Computed values

dissociative electron capture by gaseous GeH₂F₂ to give GeH₂F + F⁻ by ωB97M-V//ωB97X-D3(BJ) (remark: not checked against measurements) → thermochemical threshold energy at 0 K 2.15 eV
diffusion of the Si self-interstitial along the coincidence interface of C54 TiSi2(001) with two sheets of graphene, matched at 1:4 surface cells, rotated by 0.1°, graphene strained by -2.8% and -3.4%, with a the shortest axis and c the longest by r2SCAN+rVV10 (remark: the same calculation in r2SCAN missed its lab check; an idealized interface) → segregation energy from the same defect in bulk TiSi2 (negative if bound) -1.61 eV
gas-phase reaction Ge(OtBu)4 + HF → GeF(OtBu)3 + tBuOH by PBE0-D3(BJ) → magnitude of the transition state's imaginary frequency 318 cm-1, F-H distance in the transition state (breaking bond) 1.268 Å, Ge-O distance in the transition state (breaking bond) 1.915 Å, O-H distance in the transition state (forming bond) 1.087 Å, Ge-F distance in the transition state (forming bond) 2.162 Å
pristine (001) facet of C54-type TiSi₂, C atom (in C2H5; bonded to 2 H and C, and to Si of the surface) of reacted GaEt3 (split into C4H10Ga (on Si and Ti) and C2H5 (on Si and Ti)), adsorption density 0.64 nm⁻² by RPBE ΔSCF on r2SCAN+rVV10 geometries (remark: not checked against measurements; the thin slab distorts; the surface is metastable, as it has a lower form; other products may be lower) → core-level C 1s binding-energy shift (relative to C bonded to 2 H, C and Ga in gaseous GaEt3, after adding the adsorbate-free surface's work function) -1.52 eV
IrCp adsorbed on Ir(211) by rev-vdW-DF2 (remark: this method missed its lab check) → formation energy (against Ir(s), CH4(g) and H2(g)) 3.70 eV
solid C12H28GeN2S3 (SMILES CN(C)CC(C)(C)[S][Ge]1([S-])[S]C(C)(C)C[N+]1(C)C), 4 formula units per primitive cell of the P21/c molecular crystal by rev-vdW-DF2 → density 1.451 g/cm³, lattice constant along the unique axis 18.998 Å
compacted SiO₂ glass, reaction Si-O + HF → Si-F + H-O of one molecule with one Si-O bond, attack at the Si of one SiO4 unit, 1.63 Å bond taken as typical, leaving O shared by 2 Si with a bridging angle of 131° by r2SCAN+rVV10 (remark: this method missed its lab check on reaction energies; the glass is a bond-switching model) → free energy of reaction (each gas at 1 bar, 25 °C) 0.83 eV, free energy of reaction (each gas at 1 bar, 400 °C) 1.38 eV, free energy of reaction (each gas at 1 bar, 900 °C) 2.08 eV
4-layer MoS₂ with AbA BcB AbA BaB stacking, atomic planes listed from the bottom, A/B/C for anions and a/b/c for cations by LDA (remark: not checked against measurements; the LDA lacks long-range dispersion) → interlayer binding energy (per interface) 12.73 meV/Å²
Si(100)-(2×1), with one H on each dimer atom, then modified (added HCl: 0.8 per nm²), recoil ejection of SiH2 from the surface, kick along the outward normal to the group SiH2 as a whole, which has 2 Si-Si bonds to the surface and whose Si lies 1.78 Å below the highest atom, 1.18 nm² cell at 0 K by r2SCAN molecular dynamics (remark: this method missed its lab check on differences between elements' cohesive energies; the threshold for a recoil of one of its atoms alone could be quite different) → threshold recoil energy 6.27 eV, ratio of the threshold recoil energy to the frozen-atom removal energy 1.23
gas-phase dissociative ionization e⁻ + MoO2(NEt2) → MoO(NEt2)⁺ (rearranged) + O + 2 e⁻ by ωB97M-V//ωB97X-D3(BJ) (remark: not checked against measurements) → thermochemical threshold energy at 0 K 13.13 eV
Cl atom transfer from adsorbed CH₃Cl to the Si-terminated Mo₃Si(110) surface, leaving CH₃* by r2SCAN+rVV10//rev-vdW-DF2 (remark: the same calculation in rev-vdW-DF2 missed its lab check) → activation barrier from the adsorbed reactant 1.08 eV, energy of the transition state relative to the gas-phase reactant 0.51 eV
amorphous In₂O₃, In atom (bonded to 6 O; 2.87 Å from the defect) at interstitial H (charge -1; as a hydroxyl; nearest metals In at 2.9 Å, In at 2.9 Å, In at 2.9 Å, In at 3.0 Å and In at 3.0 Å) by r2SCAN (remark: not checked against measurements; a learned potential made the glass; it may ionize in a larger cell; metals trap two of the electrons, and in HSE06 such forms are almost never as stable as charge +1; includes a lasting rearrangement of the glass; without the cell's charged background, about 0.2 eV higher per unit of positive charge; with the core hole its sign may differ) → initial-state In 1s binding-energy shift (relative to its element's mean in the defect-free film) 0.25 eV, initial-state In 1s binding-energy shift (relative to the same atom without the defect) 0.13 eV
h-Al₂Ti, relaxed using the r2SCAN functional, a the shortest axis and b the longest by PBEsol → mean Fermi velocity 4.45 ×10⁵ m/s
the reaction Al(CH3CH(CH2)CH3)2(EtCp)* → Al(CH3CH(CH2)CH3)2* + (EtCp)* on Al/Co-terminated CoAl(110) by RPBE//rev-vdW-DF2 → energy of the transition state relative to the gas-phase reactant -0.14 eV
CH₃CH₂CH₂(a) → CH₃CH₂CH(a) + H(a) on TiN(100)-N/Ti by harmonic transition-state theory on RPBE//rev-vdW-DF2 → log10 of the forward rate constant in s⁻¹ (200 °C) -11.5, log10 of the forward rate constant in s⁻¹ (300 °C) -7.4, log10 of the forward rate constant in s⁻¹ (400 °C) -4.5, log10 of the backward rate constant in s⁻¹ (300 °C, per site at unit coverages) 6.8
reaction Mo(C6H6)2* → Mo(cyclo[CCHCHCHCHCH])(C6H6)* + H* on Mo(110) precovered with 11.4 O per nm², 1.75 nm² surface supercell by harmonic transition-state theory on optB88-vdW//rev-vdW-DF2 (remark: the same calculation in rev-vdW-DF2 missed its lab check on clean surfaces' barriers; the layer has a lower arrangement that the search missed; the barrier may be too high, as the path starts above the reactants' lowest state; the layer rearranges into a higher form than its reference, and a lower one may exist) → log10 of the reaction probability per collision from the gas (300 °C, if the layer doesn't block it) 0.0
gas-phase protolysis MoO2Cl2 + CH3CH(CH3)OH → MoO2(CH3CH(CH3)O)Cl + HCl by transition-state theory with Eckart tunneling on ωB97M-V//ωB97X-D3(BJ) (remark: this method missed its lab check on rates) → log10 of the rate constant in cm³ molecule⁻¹ s⁻¹ (100 °C, high-pressure limit) -18.2, log10 of the rate constant in cm³ molecule⁻¹ s⁻¹ (200 °C, high-pressure limit) -17.6, log10 of the rate constant in cm³ molecule⁻¹ s⁻¹ (300 °C, high-pressure limit) -17.2, log10 of the rate constant in cm³ molecule⁻¹ s⁻¹ (400 °C, high-pressure limit) -17.0
polar orthorhombic HfO₂ whose cation sites are 6.25% Al and 3.12% Ti, with 1.56% of the O sites vacant to compensate, relaxed lattice parameters and positions (zero stress), one Hf₂₉Al₂TiO₆₃ SQS, no configurational averaging by HSE06 (remark: not checked against measurements) → mean optical permittivity 4.37
loss of one O atom from adsorbed CH₂CHCHCH₂O to the Ru(101̄1) surface, leaving CH₂CHCHCH₂* and O* by rev-vdW-DF2 → C-O distance in the transition state (breaking bond) 1.93 Å, magnitude of the transition state's imaginary frequency (rigid slab) 479 cm-1, net Bader charge on the adsorbate in the transition state -0.99 e, zero-point correction to the forward barrier -0.07 eV
the reaction SiI3CH3* → SiI2CH3* + I* on Si-terminated tetragonal WSi2(112) by harmonic transition-state theory on RPBE//rev-vdW-DF2 (remark: the reactant is unbound in this method, so this means little) → log10 of the forward rate constant in s⁻¹ (200 °C) 10.1, log10 of the forward rate constant in s⁻¹ (300 °C) 10.6, log10 of the forward rate constant in s⁻¹ (400 °C) 11.0
Σ43 (335)[1-10] symmetric tilt grain boundary in fcc Ag by PBEsol (remark: not checked against measurements; a lower structure may exist; may depend on the cell's size) → work of separation 1.80 J/m²
breaking of the Si-N bond by OH⁻(aq) in SiN_x modeled as the cluster Si(NHSiH₃)₂(OH)-NHSiH₃, with 3 extra explicit water molecules and 1 M etchant, via an associative route by ωB97M-V/C-PCM//B3LYP-D4 (remark: this method missed its lab check; the change with temperature is unreliable; ωB97M-V's Si-N barriers are far below those from measured etch rates) → log10 of the Eyring rate per bond in s⁻¹ (80 °C, 1 mol/L of etchant) 3.6
loss of one Cl atom from adsorbed AlHCl₂ to the W(110) surface, leaving AlHCl* and Cl* by optB88-vdW//rev-vdW-DF2 (remark: this method puts whole depositions too far uphill) → reaction energy (each species adsorbed separately) -0.31 eV
the gas-phase reaction HfCp2Cl2 + Si(OH)(NH2)3 → Hf(OSi(NH2)3)CpCl2 + CpH, second reactant: a molecular model of a silanol on nitride; surface modeled: silicon nitride by ωB97X-D3(BJ) → reaction entropy at 298 K and 1 bar 6.4 J/(mol K), zero-point contribution to the reaction enthalpy -5.2 kJ/mol